When cubic Li2AuTl (space group F-43m) is calculated with DFT-r2SCAN, the average Bader charge of Li is 0.87 e, the average Bader charge of Au is -1.30 e and the average Bader charge of Tl is -0.44 e.

We ran r2SCAN+rVV10 on orthorhombic RbCu2I3 (space group Pnma) and found that its closest Cu–Cu contact distance is 2.58 Å, its first-neighbor distance r(Cu–I) is 2.60 Å and its first-neighbor distance r(Rb–I) is 3.61 Å.

We ran r2SCAN+rVV10 on orthorhombic C2H8B2F6LiNO (space group Cmcm) and found that its theoretical direct band gap is 7.79 eV.

We ran DFT-r2SCAN on orthorhombic Sr3GaN3 (space group Pnma) and found that its energy separation between the two highest valence bands is 0.00 eV.

When orthorhombic CsNa5Au2 (space group Immm) is calculated with DFT-r2SCAN, the E_form is -0.20 eV per atom.

We ran DFT-r2SCAN on cubic V6NiAu (space group Pm-3) and found that its E_form is -0.11 eV per atom.

We ran r2SCAN+rVV10 on rhombohedral CsBiBe2Cl8 (space group R-3) and found that its energy separation between the two highest valence bands is 0.00 eV.

When orthorhombic CaIrB (space group Cmce) is calculated with DFT-r2SCAN, the size of the B NMR quadrupolar coupling CQ is 2.00 MHz and the highest zero-field quadrupole resonance frequency of the B nuclei is 1.14 MHz.